BEEF-vdW run on Pd2Ni2GeTi (P4mm) finished: volume = 14 Å3/atom
GGA-PBEsol run on MoCu5 (Cmmm) finished: volume = 12 Å3/atom